Calculated properties

With MGGAC, we obtain for orthorhombic copper metagermanate (+1% biaxial strain in the (001) plane) (remark: not the ground state) a total magnetic moment per atom of 0.20 Bohr magnetons per atom.
With HSEsol, we obtain for YScCu2O2Te2 (P4mm, tetragonal) a calculated VBM–CBM gap of 1.22 eV.
Calculations on Ba2ZnO2Br2 (C2/m) with PBEsol yield an electron band mass of 0.38 m_e.
Calculations on Rh4As4Se3S (R3) with PET-OMAD-S+D3(BJ) (machine-learned potential) yield a volume per atom of 16.5 Å³ per atom.
With HSE06, we obtain for Sr3Al2As3P (C2, monoclinic) a unit cell dimension a of 13.49 angstrom, a length of lattice vector b of 10.40 angstrom, a cell length c of 6.779 angstrom, a ρ_calc of 3.999 g/cm^3, a mean nearest-neighbor separation of 2.644 angstrom and an angle between the a and c axes of the conventional cell of 90.89 deg.
Calculations on Ag8SeF6 (R-3, rhombohedral) with r²SCAN yield a density of states within about 0.4 eV of the Fermi energy of 0.206 states/eV per atom.
With LDA, we obtain for RuAu (P-3m1, trigonal) a volume per atom of 15.1 Å³ per atom.
With PBEsol, we obtain for ordered Sr0.5Ca0.5ClBr (P-1, triclinic) a calculated VBM–CBM gap of 4.94 eV.
With PBEsol, we obtain for LaMg6In2 (P4/mmm, tetragonal) (on the lattice of SrMg6In2) a mean nearest-neighbor separation of 3.003 angstrom and an average distance from the La site to its 16 nearest neighbors of 3.714 angstrom.
With GFN1-xTB (tight binding), we obtain for In3Al2P4Sb (R3m) (+3% biaxial strain in the (0001) plane) a strain energy per atom of 15.97 meV atom⁻¹ and a ⟨σ_∥⟩ (tension positive) of 3.291 GPa.
With HISS, we obtain for Hf2CuIn (P4/mmm, tetragonal) a volume per atom of 19.2 Å³ per atom.
Calculations on GaAl2As3 (I-4m2, tetragonal) (at 2 GPa) with r²SCAN yield a softest optical mode frequency at q = 0 (negative if unstable) of 87.88 cm-1, an average κ_L at 300 K of 48.27 W/m-K, a lattice thermal conductivity perpendicular to the c axis at 300 K of 52.54 W/m-K and an average κ_L at 300 K (isotopically pure) of 48.87 W/m-K.
Calculations on Sc4Pd3AuAg4 (Imm2, orthorhombic) with r²SCAN yield a calculated VBM–CBM gap of 0.00 eV.
With PET-MAD-S 1.6 (machine-learned potential), we obtain for Mg2CuSn (F-43m, cubic) (remark: without LO-TO splitting) a highest optical phonon frequency at Γ of 264 cm-1.
Calculations on Zr2Fe2Al (Immm, orthorhombic) (+3% uniaxial strain along [100]) with EAM (force field) yield a strain energy per atom of 3.544 meV atom⁻¹ and a σ_uniaxial (tensile > 0) of 2.390 GPa.
With PET-OMat-S (machine-learned potential), we obtain for ScV2B6 (P6/mmm, hexagonal) a formation energy per atom of -0.77 eV/atom.
Calculations on MoNi6Zn (P4/mmm) (on the lattice of MoPd6Zn) with MACE-MPA-0 (machine-learned potential) (remark: without LO-TO splitting) yield a highest optical phonon frequency at Γ of 175 cm-1.
With r²SCAN, we obtain for MgHg4S4Se (R3m) (-0.8% biaxial strain in the (0001) plane) a volume per atom of 25.8 Å³ per atom.
Calculations on rock-salt CaO (Fm-3m) (-1.6% biaxial strain in the (111) plane) with LDA yield a calculated lowest direct band-gap energy E_dir of 3.742 eV. As measured, unstrained CaO (NaCl type, Fm-3m) has a smallest direct gap of 6.88 eV (single crystal, 2 K, direct gap at X point).
Calculations on NbTi2AlB (P4/mmm, tetragonal) with PBEsol yield a bulk elastic modulus of 151 GPa.
With PBEsol, we obtain for Na2YBiO4 (P2/m) (at 7.5 GPa) a volume per atom of 13.2 Å³ per atom.
Calculations on Pb2ZnSeS2 (C2/c, monoclinic) with r²SCAN (remark: doubtful) yield an electron band mass of 0.31 m_e.
With HSE03, we obtain for AgCuNi2O4 (P-6m2, hexagonal) a calculated VBM–CBM gap of 0.00 eV.
Calculations on omega-Fe (P6/mmm) with BLYP (remark: without LO-TO splitting) yield a highest optical phonon frequency at Γ of 220 cm-1.
Calculations on Zr2VMn (R-3m, rhombohedral) with r²SCAN yield a density of states within about 0.4 eV of the Fermi energy of 1.153 states/eV per atom, a degree of spin polarisation around E_F of -22.71 % and a largest local magnetic moment (spin contribution) of 3.970 Bohr magnetons.
With r²SCAN, we obtain for CaZn2S2Te (P3m1, trigonal) an electron band mass of 0.20 m_e.
With LDA, we obtain for SnZrSSe3 (P3m1, trigonal) (remark: doubtful: it includes the strain energy of another functional's geometry) a formation energy per atom of -0.87 eV/atom.
With WC, we obtain for Hf2WPt (Fm-3m, cubic) a density of states within about 0.2 eV of the Fermi energy of 0.288 states/eV per atom and a ⟨v_F⟩ of 4.256 10⁵ m/s.
Calculations on TiPt6Pd (P4/mmm, tetragonal) (-1% biaxial strain in the (001) plane) with EAM (force field) yield a strain energy per atom of 2.006 meV atom⁻¹ and a ⟨σ_∥⟩ (tension positive) of -2.081 GPa.
With GW (G0W0@HSE06), we obtain for MgSc2SnO6 (R3, rhombohedral) a calculated VBM–CBM gap of 6.44 eV.
Calculations on HfMoS3Te (P3m1) (+1.6% biaxial strain in the (0001) plane) with r2SCAN+rVV10 (remark: without LO-TO splitting) yield a highest optical phonon frequency at Γ of 384 cm-1.
Calculations on NiPt (R-3m, rhombohedral) (+2.25% biaxial strain in the (10-10) plane) with HSE06 yield a softest optical mode frequency at q = 0 (negative if unstable) of 125.1 cm-1.